{"formula": "hydroxylated monoclinic ZrO2(-111), with 4.5 bridging OH per nm²", "case": "surface Zr atom (bonded to 6 O, and to O of the adsorbate; 1.8 Å below the adsorbate-free surface's top heavy atom) beside intact adsorbed MoO2Cl2, coverage 0.75 per nm²", "xc": "r2SCAN ΔSCF on r2SCAN+rVV10 geometries", "remark": "its lab check passed, but had no case like this; a bond of the surface opens; less sure for a transition metal in a compound", "Zr 3d5/2 BE shift from the substrate signal [eV]": 0.12, "Zr 3d5/2 core-level shift excluding final-state screening, relative to the same line of the substrate [eV]": 0.07, "final-state (screening) contribution to the Zr 3d5/2 binding energy shift from the substrate line [eV]": 0.05}
{"formula": "dehydrated a-SiO2 surface carrying free OH groups (1.4 per nm²) alongside strained, exposed Si atoms", "case": "Zr atom (in C9H17N2Zr; bonded to 2 N and 5 C, and to O of the surface) of reacted ZrCp(NMe2)3 (split into C9H17N2Zr (on O) and C2H6N (on Si)), at a coverage of 0.69/nm²", "xc": "PBEsol ΔSCF on r2SCAN+rVV10 geometries", "remark": "not checked against measurements; one small patch, and a learned potential made the glass; the surface is metastable, as it has a lower form; other products may be lower; less sure for a transition metal in a compound", "core-level Zr 3d5/2 binding-energy shift (relative to Zr bonded to 3 N and 5 C in gaseous ZrCp(NMe2)3) [eV]": 0.57}